Simulation summary

Calculations on gaseous RuCl3Br⁺ (doublet, cation of: bromotrichlororuthenium) with ωB97X-D3(BJ) yield a Hirshfeld charge of the ruthenium atom of 0.62 e, a q_Hirshfeld per Cl atom of 0.07 e, a Hirshfeld charge of the bromine atom of 0.16 e, a Ru Hirshfeld spin population of 0.59, a spin population (Hirshfeld) of each chlorine atom of 0.09 and a Br Hirshfeld spin population of 0.13.

Calculations on an O atom (bonded to 2 Ga and 1 Zn; 3.20 Å from the defect) at interstitial H (charge +1; as a hydroxyl; nearest metals Ga at 2.3 Å, Ga at 2.5 Å, Zn at 2.6 Å, In at 2.7 Å and Zn at 3.2 Å) in amorphous multicomponent oxide with In, Ga and Zn cations in a mole ratio of 2:2:1 with r2SCAN (remark: such values missed their lab check; a learned potential made the glass) yield a ¹⁷O QCC (C_Q) of 4.93 MHz and a quadrupolar asymmetry of 0.18.

Calculations on an O atom (bonded to 1 In and 2 Ga at 1.84 to 2.41 Å) in amorphous multicomponent oxide with In, Ga and Zn cations in a mole ratio of 2:3:1 (pristine structure from quench run 2) with r2SCAN with semicore states (remark: such values missed their lab check; a learned potential made the glass) yield a ¹⁷O QCC (C_Q) of 4.13 MHz.

Calculations on a Ga atom (bonded to 4 O; to 5 O without the defect; 2.10 Å from the defect) at an O vacancy (charge 0; the missing O was bonded to 2 Ga and 1 Zn; nearest metals Ga at 1.4 Å, Zn at 1.4 Å, Ga at 2.1 Å, Zn at 3.5 Å and Zn at 3.6 Å) in non-crystalline InGaZnO4 formed by cooling at 3 kelvin per picosecond with HSE06 on r2SCAN geometries (remark: such values missed their lab check; a learned potential made the glass) yield a gallium-71 quadrupolar coupling C_Q of -25.7 MHz.

Calculations on the etch step (*Si)SiHCl2 + HCl(g) → *SiH + SiHCl3(g) (HCl breaking the last Si-Si back bond) on (111) surface of silicon with every outermost atom terminated by a single hydrogen atom (periodic slab with a lateral area of 1.15 nm²) with r2SCAN+rVV10 (remark: this method missed its lab check on barriers) yield an intrinsic activation barrier (referenced to the adsorbed reactants) of 1.54 eV, a transition-state energy relative to the separated reactants of 1.33 eV, a backward activation energy Ea,b (adsorbed products as reference) of 2.19 eV and an overall energy barrier (largest increase from any state to a subsequent one, including desorption) of 1.54 eV.

With transition-state theory on HSE06-D3(BJ)//r2SCAN+rVV10 (no better than guessing on published processes), we obtain for the initial uptake of SnCl4 with no inhibitor on bare Si(100), with buckled dimers (p(2×2)) versus amorphous Si3N4 with 4.3 NH2 and 4.3 NH per nm² (P_prec = 10 Pa) (remark: r2SCAN+rVV10 missed its lab check on sticking probabilities; first steps on ideal surfaces, not a film's selectivity; one patch of a glass that a learned potential made; the slab has a lower form; this approach missed its lab check on selectivity; uptake on bare Si may be too high) a Δlog₁₀(uptake rate) at 250 °C (bare Si minus Si3N4) of 0.0, a Δlog₁₀(uptake rate) at 400 °C (bare Si minus Si3N4) of 0.0 and a Δlog₁₀(uptake rate) at 550 °C (bare Si minus Si3N4) of 0.1.

With HSE06 (relaxed in HSE06), we obtain for Cl_O in amorphous In-Zn oxide (In:Zn = 5:1) (at an O site with original In–O bond lengths of 2.04, 2.11 and 2.15 Å, EF at the CBM, referenced to ½Cl2 and ½O2) (remark: a learned potential made the glass; not checked against measurements; one site in one model; includes a lasting rearrangement of the glass) a formation energy in charge state -1 of 3.83 eV.

Calculations on N on O's site next to N on O's site in monoclinic HfO2 [P21/c] (charge -1, spin 1/2, on the O site with 4 Hf at a mean 2.20 Å and the O site with 4 Hf at a mean 2.20 Å, about Ci symmetry, nucleus: O with 3 Hf at 2.04 to 2.12 Å, 4.29 Å from the atom with the most spin, mean of 2 alike) with HSE06 (remark: this charge is never the stable one) yield a smallest-magnitude principal value of the ¹⁷O hyperfine tensor of -1.25 MHz, a ¹⁷O principal hyperfine coupling constant (middle by magnitude) of -1.33 MHz, a ¹⁷O A-tensor eigenvalue of largest magnitude of -3.57 MHz and an A_iso^core(¹⁷O) of 0.53 MHz.

With HSE06 on r2SCAN+rVV10 geometries, we obtain for tetragonal (P42/nmc) HfO2 with Ca on 3.12% of the cation sites and compensating vacancies on 1.56% of the O sites (clamped to the polar phase's (111) plane at 0% biaxial strain, in its own lowest orientation, one quasi-random Hf31CaO63 cell) (remark: the same calculation in r2SCAN+rVV10 missed its lab check; the tetragonal cell is distorted, and is tetragonal only on average) a total energy relative to the ferroelectric orthorhombic (Pca2_1) film of 49.1 meV per formula unit.

Calculations on gaseous ZnMe(nBu) with PBE0-D3(BJ) yield a r_min(Zn–C), centre to ligand of 1.929 Å, an upper end of the range of central Zn to ligand C distances of 1.942 Å, an IAO atomic charge at the Zn center of 1.16 e and a QTAIM charge on the central Zn of 0.81 e.

Calculations on F on O's site next to interstitial H in ZrSiO4 [I41/amd] (charge -1, C1 symmetry) with HSE06 at r2SCAN's lattice yield a bond length r(H–Si) in the defect centre of 1.462 Å and a bond length r(F–Si) in the defect centre of 1.977 Å.

Calculations on the aqueous equilibrium [CuF3(H2O)]⁻ ⇌ [CuF3(OH)]²⁻ + H⁺ with ωB97M-V/C-PCM//B3LYP-D4 with no outer waters and a literature proton hydration energy (remark: the same calculation in ωB97M-V/SMD missed its lab check) yield an acidity constant pK_a at 25 °C of 15.0.